Simulation summary

BaAuSi in #198 by r2SCAN => EFG Vzz (Au) 42.0 ×10²¹ V/m², ηQ(Au) 0.00
RbCoOsP2 in #119, 189Os Mössbauer spectroscopy by r2SCAN => δ(Os) relative to the ¹⁸⁹Ir source -0.27 mm/s, eQV_zz(Os) 13.06 mm/s, EFG Vzz (Os) 18.3 ×10²¹ V/m², ηQ(Os) 0.00
Ba4AuBi2 in R-3m by r2SCAN+rVV10 => EFG Vzz (Au) -0.58 ×10²¹ V/m², ηQ(Au) 0.00, size of the Au NMR quadrupolar coupling CQ 7.73 MHz, highest NQR transition frequency for Au 3.86 MHz
Hg3ReF6 in #12 by r2SCAN+rVV10 => D(EF) 0.22 per eV per atom, band value of the electronic specific heat coefficient 5.2 mJ/(mol K²)
KSn4(PO4)3 in #161 by r2SCAN => rms thermal displacement of O atoms parallel to c at 298 K 0.136 Å, u_rms,⊥c(O, 298 K) 0.139 Å
Sc3Mg2Ni2 in #65 by r2SCAN => Néel point 66 K, mean-field transition temperature TMF 86 K
Cu3Ga3Te4Se2 in #5, neutral vacant gallium site (Va_Ga), 4c position, (x, y, z) = (0.12, 1.0, 0.86), gallium-rich environment by r2SCAN+rVV10 (remark: ends as Cu on Ga's site, 4.2 Å from a vacancy of Cu) => ΔEf 1.37 eV
MgCoNi14 in Amm2 by r2SCAN+SOC => Co orbital moment for magnetization along the b axis 0.087 Bohr magnetons
fergusonite lanthanum niobate in #15, niobium self-interstitial (Nb_i) by r2SCAN with HSE06 band edges => ZPL (e⁻ capture at q = +5) 2.78 eV, Franck-Condon shift dFC for capture of an electron by a center of charge +5 0.85 eV, mean phonon energy ħω for electron capture at q = +5 65 meV, lower bound on the Huang–Rhys factor S for electron capture in charge state +5 13.0, configuration-coordinate crossing-point barrier for electron capture by the +5 charge state 1.10 eV, emission peak energy for radiative electron capture in charge state +5 1.93 eV
HgCdS2 in #62 by r2SCAN+rVV10 => EFG Vzz (Hg) -15.6 ×10²¹ V/m², ηQ(Hg) 0.79, size of the Hg NMR quadrupolar coupling CQ 146 MHz, highest NQR transition frequency for Hg 80.0 MHz
Sr4CaO5 in #87, substitutional nitrogen on the oxygen site (N_O), Wyck. 2b, frac. coords. 0 0 0.5 by r2SCAN with HSE06 band edges => FWHM at 300 K of the luminescence from hole capture by a centre of charge -1 0.56 eV
LaO(NO3) in Pcca, holes by HSE06+SOC => (PF/τ)_max (300 K) 22 ×10¹⁰ W/(m K² s), (PF/τ)_max (600 K) 27 ×10¹⁰ W/(m K² s), (PF/τ)_max (900 K) 27 ×10¹⁰ W/(m K² s)
La2Pt3Au4 in #69 by r2SCAN => EFG Vzz (Au) -22.4 ×10²¹ V/m², ηQ(Au) 0.82
Gd0.875Y0.125NbO4 in #15, random solid solution by r2SCAN => net spin magnetic moment per atom 0.00 Bohr magnetons per atom
AgRu2(P2O7)2 in #2, at a temperature of 300 K by r2SCAN => median mean free path of heat carriers 2.9 nm, median velocity of the phonons responsible for heat conduction 2.0 km s⁻¹, median phonon lifetime (heat-carrying modes) 1.5 ps
LaFe2SiP in I4mm by r2SCAN+SOC => orbital magnetic moment of iron with spins along [1 −1 0] 0.068 Bohr magnetons, orbital magnetic moment of iron with spins along [110] 0.062 Bohr magnetons